4H-SiC, Cl–C defect pair (Cl_{C}–C_{i}), at the h site of C, total magnetic moment 0 μ_B for q = +1 and 1 μ_B for q = 0, metastable configuration for q = +1 by DD-r2SCAN (remark: it has rearranged away from the named sites; from an extrapolated curve; such barriers missed their lab check, and real ones can be far lower) => height of the crossing point above the initial-state minimum in the configuration coordinate diagram, electron capture at q = +1 0.17 eV
m-HfO2, Sr–vacancy defect pair (Sr_{Hf}–V_{O}), O site, CN = 3 (Hf), d_avg = 2.08 Å, M = 0 μB (q = +2), 1 μB (q = +1), metastable at q = +1 by DFT-r2SCAN (remark: one charge is never the lowest (negative U); the host also self-traps holes; such barriers missed their lab check, and real ones can be far lower) => E_b,p (classical, CC diagram, q = +1 before capture) 0.86 eV, Marcus activation energy for hole capture by the defect in charge state +1 0.79 eV
diamond cubic Si in Fd-3m, Au on Si's site next to interstitial Li, net spin 3 μB at charge +1 and 2 μB at charge 0 by DD-r2SCAN (remark: the spin is unsure; from an extrapolated curve; such barriers missed their lab check, and real ones can be far lower) => height of the crossing point above the initial-state minimum in the configuration coordinate diagram, electron capture at q = +1 1.64 eV